DFT results

1. bare NiAl(110), ordered monolayer of the thiol C8H18S (R-SH → RS* + ½ H2, R = octyl), 3.46 molecules per nm², 2 per cell: rev-vdW-DF2 (remark: not checked against measurements) average reaction energy per adsorbate (uncoated surface and gas as reference, negative = favourable) -1.79 eV, area-normalised energy of reaction between the uncoated substrate and the vapour (negative when exothermic) -6.2 eV/nm², surface work function prior to functionalisation 4.91 eV
2. clean β-Ga2O3 (010) surface, ordered monolayer of the amine C6H7N (R-NH2 → RNH2*, R = phenyl), areal density 4.37 nm⁻², 3-molecule supercell: BEEF-vdW on rev-vdW-DF2 geometries (remark: not checked against measurements; the uncoated surface has a lower, rebuilt form) average reaction energy per adsorbate (uncoated surface and gas as reference, negative = favourable) -1.23 eV
3. (111) face of bare iridium, ordered monolayer of the amine C8H19N (R-NH2 → RNH2*, R = octyl), areal density 4.49 nm⁻², 2-molecule supercell: optB88-vdW on rev-vdW-DF2 geometries (remark: not checked against measurements; a thicker slab probably binds a little more strongly) average reaction energy per adsorbate (uncoated surface and gas as reference, negative = favourable) -1.85 eV
4. (110) face of bare tantalum, ordered monolayer of the thiol C11H24S (R-SH → RS* + ½ H2, R = undecyl), areal density 4.35 nm⁻², 1-molecule supercell: BEEF-vdW on rev-vdW-DF2 geometries (remark: not checked against measurements) average reaction energy per adsorbate (uncoated surface and gas as reference, negative = favourable) -3.22 eV, surface work function prior to functionalisation 5.01 eV
5. clean θ-TaN(0001) slab terminated in Ta, ordered monolayer of the phosphonic acid C12H27O3P (R-PO(OH)2 → RPO3H* + ½ H2, R = dodecyl), areal density 3.36 nm⁻², 1-molecule supercell: optB88-vdW on rev-vdW-DF2 geometries (remark: not checked against measurements; the uncoated surface has a lower, rebuilt form; a packing that reacted further is lower, so the layer may not last) average reaction energy per adsorbate (uncoated surface and gas as reference, negative = favourable) -4.32 eV
6. bare RuAl(110) surface, ordered monolayer of the carboxylic acid C13H26O2 (R-COOH → RCOO* + ½ H2, R = dodecyl), areal density 5.32 nm⁻², 2-molecule supercell: r2SCAN+rVV10 on rev-vdW-DF2 geometries (remark: not checked against measurements; r2SCAN+rVV10's magnetism here may be an artefact) average reaction energy per adsorbate (uncoated surface and gas as reference, negative = favourable) -2.41 eV, surface work function prior to functionalisation 4.81 eV
7. (111) face of bare nickel, ordered monolayer of the amine C6H7N (R-NH2 → RNH2*, R = phenyl), areal density 3.85 nm⁻², 2-molecule supercell: BEEF-vdW on rev-vdW-DF2 geometries (remark: not checked against measurements) average reaction energy per adsorbate (uncoated surface and gas as reference, negative = favourable) -0.63 eV, surface work function prior to functionalisation 5.28 eV
8. bare wurtzite ZnO(10-10), ordered monolayer of the sulfonic acid C4H10O3S (R-SO3H → RSO3* + H*, R = butyl, H* on a surface anion), 2.98 molecules per nm², 1 per cell: r2SCAN+rVV10 on rev-vdW-DF2 geometries (remark: not checked against measurements) average reaction energy per adsorbate (uncoated surface and gas as reference, negative = favourable) -3.34 eV
9. clean rutile TiO2(110), ordered monolayer of the carboxylic acid C13H23F3O2 (R-COOH → RCOO* + H*, R = 12,12,12-trifluorododecyl, H* on a surface anion), areal density 3.92 nm⁻², 3-molecule supercell: rev-vdW-DF2 (remark: not checked against measurements; sensitive to the slab's thickness; not every molecule is bonded to the surface; protons moved, so the layer isn't quite the equation's product) average reaction energy per adsorbate (uncoated surface and gas as reference, negative = favourable) -2.38 eV, area-normalised energy of reaction between the uncoated substrate and the vapour (negative when exothermic) -9.3 eV/nm²
10. bare Ag(111), ordered monolayer of the amine C18H39N (R-NH2 → RNH2*, R = octadecyl), 5.56 molecules per nm², 2 per cell: optB88-vdW on rev-vdW-DF2 geometries (remark: not checked against measurements; not every molecule is bonded to the surface) average reaction energy per adsorbate (uncoated surface and gas as reference, negative = favourable) -2.65 eV
11. bare GaN(10-10) surface, ordered monolayer of the thiol C6HF5S (R-SH → RS* + H*, R = pentafluorophenyl, H* on a surface anion), areal density 3.04 nm⁻², 1-molecule supercell: r2SCAN+rVV10 on rev-vdW-DF2 geometries (remark: not checked against measurements) average reaction energy per adsorbate (uncoated surface and gas as reference, negative = favourable) -3.47 eV
12. (111) face of bare gold, ordered monolayer of the alkyne C6H10 (R-C≡CH → RCC* + ½ H2, R = butyl), areal density 5.49 nm⁻², 2-molecule supercell: rev-vdW-DF2 (remark: not checked against measurements; without the herringbone reconstruction) average reaction energy per adsorbate (uncoated surface and gas as reference, negative = favourable) -0.03 eV, area-normalised energy of reaction between the uncoated substrate and the vapour (negative when exothermic) -0.2 eV/nm², surface work function prior to functionalisation 5.48 eV
13. bare TiC(100) surface, ordered monolayer of the amine C12H27N (R-NH2 → RNH2*, R = dodecyl), areal density 5.36 nm⁻², 1-molecule supercell: rev-vdW-DF2 (remark: not checked against measurements) average reaction energy per adsorbate (uncoated surface and gas as reference, negative = favourable) -1.68 eV, area-normalised energy of reaction between the uncoated substrate and the vapour (negative when exothermic) -9.0 eV/nm², surface work function prior to functionalisation 4.66 eV
14. adsorbate-free W2N(001) (tetragonal, β-Mo2N prototype), ordered monolayer of the thiol C10H5F17S (R-SH → RS* + ½ H2, R = 1H,1H,2H,2H-perfluorodecyl), areal density 2.73 nm⁻², 1-molecule supercell: optB88-vdW on rev-vdW-DF2 geometries (remark: not checked against measurements; the uncoated surface has a lower, rebuilt form) average reaction energy per adsorbate (uncoated surface and gas as reference, negative = favourable) -3.30 eV
15. (111) face of bare aluminum, ordered monolayer of the phosphonic acid C4H11O3P (R-PO(OH)2 → RPO3H* + ½ H2, R = butyl), areal density 3.63 nm⁻², 1-molecule supercell: rev-vdW-DF2 (remark: not checked against measurements; a thicker slab binds a little more weakly) average reaction energy per adsorbate (uncoated surface and gas as reference, negative = favourable) -2.76 eV, area-normalised energy of reaction between the uncoated substrate and the vapour (negative when exothermic) -10.0 eV/nm²
16. (111) face of bare platinum, ordered monolayer of the amine C6H7N (R-NH2 → RNH2*, R = phenyl), areal density 5 nm⁻², 2-molecule supercell: r2SCAN+rVV10 on rev-vdW-DF2 geometries (remark: not checked against measurements; not every molecule is bonded to the surface) average reaction energy per adsorbate (uncoated surface and gas as reference, negative = favourable) -1.20 eV
17. (111) face of bare rhodium, ordered monolayer of the phosphonic acid C11H25O4P (R-PO(OH)2 → RPO3H* + ½ H2, R = 11-hydroxyundecyl), areal density 4.6 nm⁻², 2-molecule supercell: rev-vdW-DF2 (remark: not checked against measurements) average reaction energy per adsorbate (uncoated surface and gas as reference, negative = favourable) -2.41 eV, area-normalised energy of reaction between the uncoated substrate and the vapour (negative when exothermic) -11.1 eV/nm², surface work function prior to functionalisation 5.46 eV
18. (110) face of bare niobium, ordered monolayer of the carboxylic acid C13H26O2 (R-COOH → RCOO* + ½ H2, R = dodecyl), areal density 3.72 nm⁻², 2-molecule supercell: r2SCAN+rVV10 on rev-vdW-DF2 geometries (remark: not checked against measurements; a carboxylate has bent over, and binds through its carbon too) average reaction energy per adsorbate (uncoated surface and gas as reference, negative = favourable) -4.51 eV
19. bare ZrN(100) surface, ordered monolayer of the carboxylic acid C5H10O2 (R-COOH → RCOO* + ½ H2, R = butyl), areal density 3.18 nm⁻², 1-molecule supercell: BEEF-vdW on rev-vdW-DF2 geometries (remark: not checked against measurements) average reaction energy per adsorbate (uncoated surface and gas as reference, negative = favourable) -2.97 eV, surface work function prior to functionalisation 2.70 eV
20. bare Co(0001), ordered monolayer of the carboxylic acid C12H25NO2 (R-COOH → RCOO* + ½ H2, R = 11-aminoundecyl), 4.76 molecules per nm², 1 per cell: BEEF-vdW on rev-vdW-DF2 geometries (remark: not checked against measurements) average reaction energy per adsorbate (uncoated surface and gas as reference, negative = favourable) -1.55 eV, surface work function prior to functionalisation 5.14 eV
21. Ge(111), with one H on each top Ge atom, ordered monolayer of the alkene C14H28 (Ge-H* + R-CH=CH2 → Ge-CH2CH2R*, R = dodecyl), 3.61 molecules per nm², 1 per cell: optB88-vdW on rev-vdW-DF2 geometries (remark: not checked against measurements) average reaction energy per adsorbate (uncoated surface and gas as reference, negative = favourable) -2.68 eV
22. (0001) face of bare rhenium, ordered monolayer of the phosphonic acid C12H27O3P (R-PO(OH)2 → RPO3H* + ½ H2, R = dodecyl), areal density 5.08 nm⁻², 1-molecule supercell: BEEF-vdW on rev-vdW-DF2 geometries (remark: not checked against measurements) average reaction energy per adsorbate (uncoated surface and gas as reference, negative = favourable) -2.24 eV, surface work function prior to functionalisation 5.23 eV
23. bare tetragonal SrTiO3(001), SrO-ended, ordered monolayer of the phosphonic acid C6H7O3P (R-PO(OH)2 → RPO3H* + H*, R = phenyl, H* on a surface anion), areal density 3.3 nm⁻², 1-molecule supercell: r2SCAN+rVV10 on rev-vdW-DF2 geometries (remark: not checked against measurements; protons moved, so the layer isn't quite the equation's product) average reaction energy per adsorbate (uncoated surface and gas as reference, negative = favourable) -3.41 eV
24. bare MgO(100) surface, ordered monolayer of the alcohol C4H10O (R-OH → RO* + H*, R = butyl, H* on a surface anion), areal density 4.55 nm⁻², 2-molecule supercell: BEEF-vdW on rev-vdW-DF2 geometries (remark: not checked against measurements; protons moved, so the layer isn't quite the equation's product) average reaction energy per adsorbate (uncoated surface and gas as reference, negative = favourable) -0.79 eV